crystal  symmetry  functional  result
Ga5Ir6Hf  Immm  r2SCAN meta-GGA  electrons per atom (filled shells, Ga 4p) 2.2; band centre from the Fermi level (filled shells, Ga 4p) -5.00 eV
Sn4GaZn3Sr2  P-4m2  r2SCAN meta-GGA  electrons per atom (filled shells, Sn 5s) 1.6; band centre from the Fermi level (filled shells, Sn 5s) -7.64 eV; electrons per atom (filled shells, Sn 5p) 3.5; band centre from the Fermi level (filled shells, Sn 5p) -2.97 eV
Sc2BaAs2  I4/mmm  r2SCAN+rVV10  electrons per atom (filled shells, Ba 5p) 6.0; band centre from the Fermi level (filled shells, Ba 5p) -14.40 eV; electrons per atom (filled shells, Sc 3d) 1.9; band centre from the Fermi level (filled shells, Sc 3d) -2.10 eV; electrons per atom (filled shells, As 4s) 1.7; band centre from the Fermi level (filled shells, As 4s) -11.06 eV
AuK4I3  Cmmm  r2SCAN+rVV10  electrons per atom (filled shells, K 3p) 6.0; band centre from the valence band top (filled shells, K 3p) -12.59 eV; electrons per atom (filled shells, Au 5d) 10; band centre from the valence band top (filled shells, Au 5d) -0.96 eV; electrons per atom (filled shells, I 5p) 5.7; band centre from the valence band top (filled shells, I 5p) -0.98 eV
α-LiAlO2  R-3m  r2SCAN meta-GGA  electrons per atom (filled shells, Al 3p) 0.7; band centre from the valence band top (filled shells, Al 3p) -3.53 eV; electrons per atom (filled shells, O 2p) 5.2; band centre from the valence band top (filled shells, O 2p) -2.25 eV
RuFeYP2  I-4m2  r2SCAN meta-GGA  electrons per atom (filled shells, P 3p) 3.5; band centre from the Fermi level (filled shells, P 3p) -5.38 eV
Ga3NiMg3Ge2  P-62m  r2SCAN meta-GGA  electrons per atom (filled shells, Ge 4s) 1.5; band centre from the Fermi level (filled shells, Ge 4s) -8.70 eV; electrons per atom (filled shells, Ge 4p) 3.6; band centre from the Fermi level (filled shells, Ge 4p) -3.13 eV
Cs2Ge4O9  P63/m  r2SCAN meta-GGA  electrons per atom (filled shells, Cs 5p) 5.9; band centre from the valence band top (filled shells, Cs 5p) -5.96 eV; electrons per atom (filled shells, Ge 4s) 0.5; band centre from the valence band top (filled shells, Ge 4s) -7.59 eV; electrons per atom (filled shells, Ge 4p) 1.0; band centre from the valence band top (filled shells, Ge 4p) -4.39 eV
TlNaCs2F6  Fm-3m  r2SCAN meta-GGA  electrons per atom (filled shells, F 2p) 5.7; band centre from the valence band top (filled shells, F 2p) -0.87 eV
Nb14FePt  P4/mmm  r2SCAN meta-GGA  electrons per atom (filled shells, Nb 4d) 4.2; band centre from the Fermi level (filled shells, Nb 4d) -1.82 eV; electrons per atom (filled shells, Fe 3d) 6.7; band centre from the Fermi level (filled shells, Fe 3d) -2.25 eV; electrons per atom (filled shells, Pt 5d) 8.7; band centre from the Fermi level (filled shells, Pt 5d) -4.26 eV
Zn4FrP3  P4/mmm  r2SCAN meta-GGA  electrons per atom (filled shells, Zn 3d) 10; band centre from the valence band top (filled shells, Zn 3d) -7.38 eV; electrons per atom (filled shells, P 3p) 4.7; band centre from the valence band top (filled shells, P 3p) -2.79 eV
PuCrAgO6  P-31c  r2SCAN+U  electrons per atom (filled shells, Ag 4d) 9.5; band centre from the Fermi level (filled shells, Ag 4d) -2.67 eV; electrons per atom (filled shells, Cr 3d) 4.0; band centre from the Fermi level (filled shells, Cr 3d) -3.09 eV; electrons per atom (filled shells, Pu 6d) 1.6; band centre from the Fermi level (filled shells, Pu 6d) -4.86 eV
La2Pd3ZnSb4  P-4m2  r2SCAN meta-GGA  electrons per atom (filled shells, Zn 3d) 10; band centre from the Fermi level (filled shells, Zn 3d) -8.15 eV; electrons per atom (filled shells, Sb 5s) 1.6; band centre from the Fermi level (filled shells, Sb 5s) -10.06 eV; electrons per atom (filled shells, Sb 5p) 3.6; band centre from the Fermi level (filled shells, Sb 5p) -3.75 eV
In5NiSc  P4/mmm  r2SCAN meta-GGA  electrons per atom (filled shells, Sc 3d) 2.0; band centre from the Fermi level (filled shells, Sc 3d) -1.98 eV; electrons per atom (filled shells, Ni 3d) 8.9; band centre from the Fermi level (filled shells, Ni 3d) -2.14 eV; electrons per atom (filled shells, In 5s) 1.1; band centre from the Fermi level (filled shells, In 5s) -6.08 eV
SnMgLa  P63/mmc  r2SCAN meta-GGA  electrons per atom (filled shells, Sn 5p) 3.4; band centre from the Fermi level (filled shells, Sn 5p) -2.30 eV
CeCaRbBr6  P-31c  r2SCAN+U  electrons per atom (filled shells, Rb 4p) 6.0; band centre from the valence band top (filled shells, Rb 4p) -10.28 eV; electrons per atom (filled shells, Ce 5d) 1.6; electrons per atom (filled shells, Ce 4f) 1.2; band centre from the valence band top (filled shells, Ce 4f) -0.14 eV; electrons per atom (filled shells, Br 4p) 5.6